First-principles data

Formula	System	Theory	Remark	Initial-state O 1s binding-energy shift (relative to its element's mean in the defect-free film) [eV]	Initial-state O 1s binding-energy shift (relative to the same atom without the defect) [eV]
a-Ga-Zn-O (cation ratio Ga:Zn = 1:5)	O atom (bonded to 4 Zn; 3.85 Å from the defect) at interstitial H (charge -1; as H on metal; nearest metals Zn at 1.6 Å, Zn at 1.7 Å, Zn at 2.7 Å, Zn at 2.9 Å and Zn at 3.0 Å)	DFT-r2SCAN	not checked against measurements; a learned potential made the glass; usually not the lowest form at this charge; includes a lasting rearrangement of the glass; without the cell's charged background, about 0.2 eV higher per unit of positive charge; with the core hole its sign may differ	-0.47	-0.17
amorphous In-Ga-Zn oxide (In:Ga:Zn = 5:1:6)	O atom (bonded to 2 In and 1 Ga; 2.95 Å from the defect) at an O vacancy with one H 2.7 Å away (charge -1; as H on metal; the missing O was bonded to 2 In and 2 Zn; the metals nearest to the vacant site are In at 1.7 Å, Zn at 1.9 Å, In at 2.0 Å, Zn at 2.7 Å and Ga at 3.6 Å)	DFT-r2SCAN	not checked against measurements; a learned potential made the glass; it may ionize in a larger cell; metals trap two of the electrons, and in HSE06 such forms are almost never as stable as charge +1; without the cell's charged background, about 0.2 eV higher per unit of positive charge; with the core hole its sign may differ	0.35	0.06
amorphous indium gallium zinc oxide with an atomic ratio of In:Ga:Zn = 2:3:1	O atom (bonded to 2 In and 1 Ga; 2.75 Å from the defect) at interstitial H (charge -1; as H on metal; nearest metals In at 1.8 Å, Zn at 1.9 Å, Ga at 2.3 Å, In at 2.6 Å and In at 3.5 Å)	DFT-r2SCAN	not checked against measurements; a learned potential made the glass; usually not the lowest form at this charge; includes a lasting rearrangement of the glass; without the cell's charged background, about 0.2 eV higher per unit of positive charge; with the core hole its sign may differ	-0.08	0.35
amorphous indium gallium zinc oxide with an atomic ratio of In:Ga:Zn = 2:1:3	O atom (bonded to 1 Ga and 3 Zn; 2.73 Å from the defect) at interstitial H (charge +1; as a hydroxyl; nearest metals Zn at 2.4 Å, Ga at 2.4 Å, In at 2.4 Å, Zn at 2.6 Å and In at 2.7 Å)	DFT-r2SCAN	not checked against measurements; a learned potential made the glass; includes a lasting rearrangement of the glass; without the cell's charged background, about 0.2 eV higher per unit of positive charge; with the core hole its sign may differ	0.12	0.11
amorphous In-Ga-Zn oxide (In:Ga:Zn = 1:4:1)	O atom (bonded to 1 In, 2 Ga and 1 Zn; 2.44 Å from the defect) at an O vacancy holding one H (charge -1; as H on metal; the missing O was bonded to 1 In, 2 Ga and 1 Zn; nearest metals Ga at 1.7 Å, Zn at 2.1 Å, In at 2.3 Å, Ga at 2.6 Å and Ga at 3.4 Å)	DFT-r2SCAN	not checked against measurements; a learned potential made the glass; metals trap two of the electrons, and in HSE06 such forms are almost never as stable as charge +1; includes a lasting rearrangement of the glass; without the cell's charged background, about 0.2 eV higher per unit of positive charge; with the core hole its sign may differ	0.63	0.16
a-In-Zn-O (cation ratio In:Zn = 1:2)	O atom (bonded to 2 In and 2 Zn; 3.20 Å from the defect) at interstitial H (charge -1; as a hydroxyl; nearest metals Zn at 2.4 Å, In at 2.5 Å, Zn at 2.6 Å, In at 2.7 Å and Zn at 2.7 Å)	DFT-r2SCAN	not checked against measurements; a learned potential made the glass; it may ionize in a larger cell; metals trap two of the electrons, and in HSE06 such forms are almost never as stable as charge +1; without the cell's charged background, about 0.2 eV higher per unit of positive charge; with the core hole its sign may differ	0.26	-0.17
amorphous Ga-Zn oxide (Ga:Zn = 1:1)	O atom (bonded to 1 Ga and 2 Zn; 2.69 Å from the defect) at an O vacancy with one H 4.0 Å away (charge -1; as H on metal; the missing O was bonded to 2 Ga and 2 Zn; the metals nearest to the vacant site are Ga at 1.3 Å, Zn at 1.8 Å, Zn at 2.1 Å, Zn at 3.2 Å and Zn at 3.4 Å)	DFT-r2SCAN	not checked against measurements; a learned potential made the glass; metals trap two of the electrons; without the cell's charged background, about 0.2 eV higher per unit of positive charge; with the core hole its sign may differ	-0.67	-0.38
a-Ga-Zn-O (cation ratio Ga:Zn = 5:1)	O atom (bonded to 3 Ga; 2.50 Å from the defect) (the lower in shift of 2 such) at an O vacancy holding two H (charge +2; as one H on metal and a hydroxyl; the missing O was bonded to 3 Ga; nearest metals Ga at 1.8 Å, Ga at 2.0 Å, Ga at 2.2 Å, Ga at 3.1 Å and Zn at 3.6 Å)	DFT-r2SCAN	not checked against measurements; a learned potential made the glass; without the cell's charged background, about 0.2 eV higher per unit of positive charge; with the core hole its sign may differ	-0.14	0.16
amorphous In-Ga-Zn oxide (In:Ga:Zn = 10:1:1)	O atom (bonded to 4 In; 2.90 Å from the defect) at an O vacancy (charge +2; the missing O was bonded to 4 In; nearest metals In at 2.3 Å, In at 2.5 Å, In at 2.5 Å, In at 3.1 Å and In at 3.6 Å)	DFT-r2SCAN	not checked against measurements; a learned potential made the glass; without the cell's charged background, about 0.2 eV higher per unit of positive charge; with the core hole its sign may differ	0.40	0.35
amorphous indium gallium zinc oxide with an atomic ratio of In:Ga:Zn = 3:2:1	O atom (bonded to 2 In and 1 Ga; 3.02 Å from the defect) at interstitial H (charge -1; as a hydroxyl; nearest metals Ga at 2.4 Å, In at 2.8 Å, In at 3.0 Å, In at 3.2 Å and Ga at 3.2 Å)	DFT-r2SCAN	not checked against measurements; a learned potential made the glass; it may ionize in a larger cell; metals trap two of the electrons, and in HSE06 such forms are almost never as stable as charge +1; includes a lasting rearrangement of the glass; without the cell's charged background, about 0.2 eV higher per unit of positive charge; with the core hole its sign may differ	-0.06	0.19
amorphous indium gallium zinc oxide with an atomic ratio of In:Ga:Zn = 5:1:3	O atom (bonded to 1 Ga and 3 Zn; 2.02 Å from the defect) at an O vacancy (charge +2; the missing O was bonded to 2 In and 2 Zn; nearest metals Zn at 1.8 Å, Zn at 2.0 Å, In at 2.4 Å, In at 2.4 Å and Ga at 3.1 Å)	DFT-r2SCAN	not checked against measurements; a learned potential made the glass; includes a lasting rearrangement of the glass; without the cell's charged background, about 0.2 eV higher per unit of positive charge; with the core hole its sign may differ	0.78	0.14
amorphous indium gallium zinc oxide with an atomic ratio of In:Ga:Zn = 1:1:2	O atom (bonded to 1 In, 1 Ga and 1 Zn; 3.90 Å from the defect) at an O vacancy (charge +2; the missing O was bonded to 1 In and 2 Zn; nearest metals Zn at 2.0 Å, Zn at 2.4 Å, In at 2.7 Å, Ga at 3.1 Å and Ga at 3.5 Å)	DFT-r2SCAN	not checked against measurements; a learned potential made the glass; without the cell's charged background, about 0.2 eV higher per unit of positive charge; with the core hole its sign may differ	0.07	-0.03
a-In-Ga-O (cation ratio In:Ga = 1:5)	O atom (bonded to 1 In and 3 Ga; to 3 Ga without the defect; 3.33 Å from the defect) at an O vacancy (charge +2; the missing O was bonded to 3 Ga; nearest metals Ga at 1.8 Å, Ga at 2.3 Å, Ga at 2.4 Å, Ga at 2.5 Å and In at 3.5 Å)	DFT-r2SCAN	not checked against measurements; a learned potential made the glass; without the cell's charged background, about 0.2 eV higher per unit of positive charge; with the core hole its sign may differ	0.12	0.28
a-In-Ga-O (cation ratio In:Ga = 2:1)	O atom (bonded to 1 In and 2 Ga; 2.98 Å from the defect) at interstitial H (charge -1; as H on metal; nearest metals In at 1.8 Å, In at 1.8 Å, Ga at 3.0 Å, Ga at 3.1 Å and In at 3.3 Å)	DFT-r2SCAN	not checked against measurements; a learned potential made the glass; usually not the lowest form at this charge; without the cell's charged background, about 0.2 eV higher per unit of positive charge; with the core hole its sign may differ	0.16	0.08
a-InGaZnO4 cooled at a rate of 3 × 10¹² K/s	O atom (bonded to 1 In and 2 Ga; 2.60 Å from the defect) at an O vacancy with one H 2.3 Å away (charge -1; as H on metal; the missing O was bonded to 2 In and 1 Ga; the metals nearest to the vacant site are Ga at 1.4 Å, In at 1.8 Å, In at 2.2 Å, Ga at 3.3 Å and Zn at 3.5 Å)	DFT-r2SCAN	not checked against measurements; a learned potential made the glass; metals trap two of the electrons, and in HSE06 such forms are almost never as stable as charge +1; without the cell's charged background, about 0.2 eV higher per unit of positive charge; with the core hole its sign may differ	-0.38	0.06
a-In-Zn-O (cation ratio In:Zn = 1:5)	O atom (bonded to 4 Zn; 2.95 Å from the defect) at an O vacancy holding one H (charge +1; as H on metal; the missing O was bonded to 2 In and 2 Zn; nearest metals Zn at 1.9 Å, In at 2.2 Å, In at 2.4 Å, Zn at 2.7 Å and Zn at 3.6 Å)	DFT-r2SCAN	not checked against measurements; a learned potential made the glass; without the cell's charged background, about 0.2 eV higher per unit of positive charge; with the core hole its sign may differ	0.08	0.05